Calculated properties

At the r2SCAN on HSE06 geometries level, Mn_Hf in monoclinic hafnia in P21/c, monoclinic (charge +2, spin 5/2, about C1 symmetry, nucleus: O with 3 Hf at 2.05 to 2.12 Å, 5.23 Å from the atom with the most spin) shows a ¹⁷O quadrupole coupling constant of -1.07 MHz and a ∫(ρ↑ − ρ↓) dV over the atom's Voronoi cell of 0.109 electrons.
According to PBEsol on HSE06 geometries, the N_O-H_i complex in monoclinic zirconium dioxide (charge +1, spin 1/2, on the O site with 3 Zr at a mean 2.09 Å, about C1 symmetry, nucleus: O with 3 Zr at 2.05 to 2.20 Å, 2.64 Å from the atom with the most spin) (remark: this charge is never the stable one; the sign means little, as η is near 1) has a ¹⁷O quadrupole coupling constant of -1.60 MHz.
According to r2SCAN on HSE06 geometries, In_Al in α-aluminum oxide (charge -1, spin 1/2, about C3 symmetry, nucleus: O with 4 Al at 1.85 to 1.99 Å, 3.15 Å from the atom with the most spin, mean of 3 alike) (remark: this charge is never the stable one) has a ¹⁷O quadrupole coupling constant of 2.22 MHz and a ∫(ρ↑ − ρ↓) dV over the atom's Voronoi cell of 0.006 electrons.
At the r2SCAN on HSE06 geometries level, the Mg_Si-P_Si complex in quartz (silica) in P3221, trigonal (charge 0, spin 1/2, about C1 symmetry, nucleus: O with 1 Si at 1.58 Å and 1 Mg at 1.86 Å, 2.81 Å from the atom with the most spin) (remark: HSE06, which gave the structure, may spread the hole too far) shows a ¹⁷O quadrupole coupling constant of 3.12 MHz and a ∫(ρ↑ − ρ↓) dV over the atom's Voronoi cell of 0.196 electrons.
At the r2SCAN on HSE06 geometries level, the W_In-Vac_In complex in IGZO in P2/m, monoclinic (Ga and Zn ordered in rows, charge +2, spin 1, on the In site with 6 O at a mean 2.19 Å and the In site with 6 O at a mean 2.19 Å, about C2 symmetry, nucleus: O with 1 Zn at 2.04 Å and 2 In at 2.20 to 2.22 Å, with the most spin, mean of 2 alike) shows a ¹⁷O quadrupole coupling constant of -11.4 MHz and a ∫(ρ↑ − ρ↓) dV over the atom's Voronoi cell of 0.742 electrons.
At the r2SCAN on HSE06 geometries level, a vacancy of O in rutile TiO2 in P42/mnm (charge +1, spin 1/2, about Cs symmetry, nucleus: O with 3 Ti at 1.87 to 2.05 Å, 2.05 Å from the atom with the most spin) (remark: the defect's images may have set the spin's place; its structure isn't quite that of the measured centre) shows a ¹⁷O quadrupole coupling constant of 1.65 MHz and a ∫(ρ↑ − ρ↓) dV over the atom's Voronoi cell of 0.010 electrons.
According to r2SCAN on HSE06 geometries, N_O in HZO in Pc, monoclinic (polar orthorhombic phase, Hf and Zr in alternate (001) planes, charge 0, spin 1/2, on the O site with 2 Hf and 1 Zr at a mean 2.11 Å, about C1 symmetry, nucleus: O with 2 Zr at 2.03 to 2.15 Å and 1 Hf at 2.13 Å, 2.82 Å from the atom with the most spin) (remark: this charge is never the stable one) has a ¹⁷O quadrupole coupling constant of 1.66 MHz and a ∫(ρ↑ − ρ↓) dV over the atom's Voronoi cell of 0.025 electrons.
At the r2SCAN on HSE06 geometries level, a vacancy of Mg next to interstitial H in MgO in Fm-3m (charge +1, spin 1, about Cs symmetry, nucleus: O with 6 Mg at 2.05 to 2.14 Å, 5.9 Å from the atom with the most spin) (remark: HSE06, which gave the structure, may spread the hole too far) shows a ¹⁷O quadrupole coupling constant of -0.62 MHz and a ∫(ρ↑ − ρ↓) dV over the atom's Voronoi cell of 0.036 electrons.